Computed values

crystal	symmetry	theory	result	expt.
lanthanum manganite	#185	r2SCAN+U	mass per unit volume 5.61 g/cm³; decomposition energy ΔE_d (compound minus competing phases) 108 meV/atom; N(E_F) 0.02 per eV per atom	LaMnO3 (pseudocubic distorted perovskite, Pnma): density = 6.89 g/cm³ (calculated from crystal structure)
Ca3Sb	Cmcm	DFT (r2SCAN)	mass per unit volume 2.98 g/cm³; decomposition energy ΔE_d (compound minus competing phases) 49 meV/atom; cohesive energy E_c 2.95 eV/atom; N(E_F) 0.15 per eV per atom	-
Cr2InSi	P1	DFT (r2SCAN)	mass per unit volume 6.32 g/cm³; decomposition energy ΔE_d (compound minus competing phases) 147 meV/atom; cohesive energy E_c 3.51 eV/atom; N(E_F) 0.54 per eV per atom	-
Mg2(SO4)S	Imma	r2SCAN+rVV10	mass per unit volume 2.58 g/cm³; decomposition energy ΔE_d (compound minus competing phases) 131 meV/atom; cohesive energy E_c 4.61 eV/atom	-